{"compound": "Na1 Pb1 Sc1", "space_group": "F-43m", "method": "HSE06", "calculated min. direct gap [eV]": 1.26}
{"compound": "NaHg2O2I", "space_group": "P6222", "method": "r²SCAN+rVV10", "formation energy from the elements [eV per atom]": -0.8}
{"compound": "Ca2 H7 La1", "space_group": "P3m1", "method": "r²SCANh", "net spin moment [Bohr magnetons per atom]": 0.0}
{"compound": "YAg3", "space_group": "I4/mmm", "method": "r2SCAN", "net spin moment [Bohr magnetons per atom]": 0.0}
{"compound": "Au1 F3 Pb1", "space_group": "I4/mmm", "method": "HSE06", "cell volume per atom [Å³ per atom]": 18}
{"compound": "RbCaF3", "space_group": "Pm-3m", "lab value": "shear modulus = 27.28 GPa (perovskite, 298 K, Hill average of measured single-crystal constants, ultrasonic pulse)", "method": "r2SCAN", "G-modulus [GPa]": 29.7, "Young modulus [GPa]": 76}
{"compound": "Ag1 Rb1 Te1", "space_group": "P4/nmm", "method": "r²SCAN+rVV10", "net spin moment [Bohr magnetons per atom]": 0.0}
{"compound": "NaBe(SO4)(OH)", "space_group": "P21/c", "method": "DD-r²SCANH", "calculated band gap [eV]": 10.8}
{"compound": "Ca1 Mn1 Sn1", "space_group": "P4/nmm", "method": "r2SCAN", "bulk modulus B [GPa]": 48}
{"compound": "PrFeCo4", "space_group": "Cmmm", "method": "r2SCAN", "density [g/cm³]": 8.10, "energy relative to competing phases [meV atom⁻¹]": 100, "density of states at the Fermi energy [per eV per atom]": 0.79}
{"compound": "Ca4Pt5Au3", "space_group": "P2/m", "method": "r2SCAN", "formation energy from the elements [eV per atom]": -0.9}
{"compound": "BaOsNbO6", "space_group": "P312", "method": "r²SCAN+rVV10", "cell volume per atom [Å³ per atom]": 15}